* rhombohedral Na4TbY3Te8 (R-3m): r2SCAN+rVV10 electron density of states mass 1.3 m_e, effective density of conduction states at 300 K 3.5e+19 per cm³, distance to the next conduction band 0.00 eV, hole mass 0.53 m_e, hole density of states mass 1.1 m_e, effective density of valence states at 300 K 2.8e+19 per cm³
* triclinic KPdHCl6 (P-1): r2SCAN+rVV10 electron density of states mass 7.5 m_e, effective density of conduction states at 300 K 5.1e+20 per cm³, distance to the next conduction band 0.30 eV, hole mass 4.2 m_e, hole density of states mass 4.9 m_e, effective density of valence states at 300 K 2.7e+20 per cm³
* monoclinic Cs2BaUSe4 (P2/m): r2SCAN+rVV10 electron density of states mass 2.2 m_e, effective density of conduction states at 300 K 8.2e+19 per cm³, distance to the next conduction band of its spin 0.22 eV, distance to the conduction bottom of the other spin 0.99 eV, hole mass 2.3 m_e, hole density of states mass 2.5 m_e
* Ba2CaWO6 (R-3): DFT (r2SCAN) electron density of states mass 2.2 m_e, effective density of conduction states at 300 K 8.5e+19 per cm³, distance to the next conduction band 0.86 eV, hole mass 3.2 m_e, hole density of states mass 12 m_e, effective density of valence states at 300 K 1.1e+21 per cm³
* CaPb2Br6 (R-3m): r2SCAN+rVV10 electron density of states mass 0.63 m_e, effective density of conduction states at 300 K 1.3e+19 per cm³, distance to the next conduction band 0.13 eV, hole mass 2.7 m_e, hole density of states mass 3.7 m_e, effective density of valence states at 300 K 1.8e+20 per cm³
* orthorhombic Sr2CuNpS5 (Cmc21): DFT (r2SCAN) electron density of states mass 7.2 m_e, effective density of conduction states at 300 K 4.8e+20 per cm³, distance to the next conduction band of its spin 0.23 eV, hole mass 2.6 m_e, hole density of states mass 4.3 m_e, effective density of valence states at 300 K 2.2e+20 per cm³
* monoclinic NaLi2(NH)(NH2) (Pm): DFT (r2SCAN) electron density of states mass 0.48 m_e, effective density of conduction states at 300 K 8.4e+18 per cm³, distance to the next conduction band 2.78 eV, hole mass 2.1 m_e, hole density of states mass 5.3 m_e, effective density of valence states at 300 K 3e+20 per cm³
* orthorhombic GdFeO3: r2SCAN+U electron density of states mass 4.5 m_e, effective density of conduction states at 300 K 2.4e+20 per cm³, distance to the next conduction band of its spin 0.00 eV, hole mass 2.2 m_e, hole density of states mass 2.7 m_e, effective density of valence states at 300 K 1.1e+20 per cm³
* rhombohedral BiCuP2Se6 (R-3): r2SCAN+rVV10 electron density of states mass 0.29 m_e, effective density of conduction states at 300 K 3.9e+18 per cm³, distance to the next conduction band 0.15 eV, hole mass 1.3 m_e, hole density of states mass 4.3 m_e, effective density of valence states at 300 K 2.2e+20 per cm³
* RbTl2V3F12 (R-3m): r2SCAN+U electron density of states mass 5.1 m_e, effective density of conduction states at 300 K 2.9e+20 per cm³, distance to the next conduction band of its spin 0.14 eV, distance to the conduction bottom of the other spin 1.32 eV, hole mass 6.2 m_e, hole density of states mass 5.0 m_e
* LaAgSe2 (P21/c): r2SCAN+rVV10 electron density of states mass 0.39 m_e, effective density of conduction states at 300 K 6.2e+18 per cm³, distance to the next conduction band 0.84 eV, hole mass 0.45 m_e, hole density of states mass 0.62 m_e, effective density of valence states at 300 K 1.2e+19 per cm³
* monoclinic Ra2NbF8 (Cm): DFT (r2SCAN) electron density of states mass 17 m_e, effective density of conduction states at 300 K 1.7e+21 per cm³, distance to the next conduction band of its spin 0.44 eV, hole density of states mass 24 m_e, effective density of valence states at 300 K 2.9e+21 per cm³
* orthorhombic CdZn4Te4S (Imm2): r2SCAN+rVV10 electron density of states mass 0.13 m_e, effective density of conduction states at 300 K 1.1e+18 per cm³, distance to the next conduction band 1.21 eV, hole mass 0.39 m_e, hole density of states mass 0.92 m_e, effective density of valence states at 300 K 2.2e+19 per cm³
* NbBr5 (P-1): r2SCAN+rVV10 electron density of states mass 6.2 m_e, effective density of conduction states at 300 K 3.8e+20 per cm³, distance to the next conduction band 0.04 eV, hole mass 3.1 m_e, hole density of states mass 4.6 m_e, effective density of valence states at 300 K 2.5e+20 per cm³
* monoclinic K2TlNpCl6 (P21/c): r2SCAN+rVV10 electron density of states mass 14 m_e, effective density of conduction states at 300 K 1.3e+21 per cm³, distance to the next conduction band of its spin 0.00 eV, distance to the conduction bottom of the other spin 0.72 eV, hole mass 25 m_e, hole density of states mass 9.5 m_e
* monoclinic Ag2Sn3Te4 (C2/m): r2SCAN+rVV10 electron density of states mass 0.12 m_e, effective density of conduction states at 300 K 1.1e+18 per cm³, distance to the next conduction band 0.80 eV, hole mass 0.18 m_e, hole density of states mass 0.33 m_e, effective density of valence states at 300 K 4.8e+18 per cm³
* EuAgMo2O8 (I-4): DFT (r2SCAN) electron density of states mass 11 m_e, effective density of conduction states at 300 K 8.8e+20 per cm³, distance to the next conduction band of its spin 2.56 eV, distance to the conduction bottom of the other spin 2.62 eV, hole mass 11 m_e, hole density of states mass 12 m_e
* monoclinic Li3ErSc2Se6 (C2/m): DFT (r2SCAN) electron density of states mass 1.4 m_e, effective density of conduction states at 300 K 3.9e+19 per cm³, distance to the next conduction band 0.30 eV, hole mass 0.77 m_e, hole density of states mass 1.9 m_e, effective density of valence states at 300 K 6.4e+19 per cm³
* FeSn(BO3)2 (P-1): r2SCAN+U electron density of states mass 0.65 m_e, effective density of conduction states at 300 K 1.3e+19 per cm³, distance to the next conduction band of its spin 0.92 eV, hole mass 40 m_e, hole density of states mass 18 m_e, effective density of valence states at 300 K 2e+21 per cm³
* orthorhombic Li2HgSI2 (Cmc21): r2SCAN+rVV10 electron density of states mass 0.76 m_e, effective density of conduction states at 300 K 1.6e+19 per cm³, distance to the next conduction band 0.24 eV, hole mass 2.6 m_e, hole density of states mass 5.2 m_e, effective density of valence states at 300 K 2.9e+20 per cm³
* C6H2N3O7Tl (P21/c): r2SCAN+rVV10 electron density of states mass 3.5 m_e, effective density of conduction states at 300 K 1.6e+20 per cm³, distance to the next conduction band 0.00 eV, hole mass 7.0 m_e, hole density of states mass 8.4 m_e, effective density of valence states at 300 K 6.1e+20 per cm³
* orthorhombic YAl2CmO6 (Imm2): DFT (r2SCAN) electron density of states mass 1.9 m_e, effective density of conduction states at 300 K 6.8e+19 per cm³, distance to the next conduction band of its spin 0.20 eV, distance to the conduction bottom of the other spin 0.08 eV, hole mass 1.7 m_e, hole density of states mass 1.0 m_e
* tetragonal Ra2NpS6 (P42/nmc): r2SCAN+rVV10 electron density of states mass 3.8 m_e, effective density of conduction states at 300 K 1.8e+20 per cm³, distance to the next conduction band of its spin 0.00 eV, distance to the conduction bottom of the other spin 0.67 eV, hole mass 2.5 m_e, hole density of states mass 2.7 m_e
* CmCl3 (P63/m): DFT (r2SCAN) electron density of states mass 27 m_e, effective density of conduction states at 300 K 3.5e+21 per cm³, distance to the next conduction band of its spin 0.00 eV, hole mass 3.8 m_e, hole density of states mass 7.9 m_e, effective density of valence states at 300 K 5.6e+20 per cm³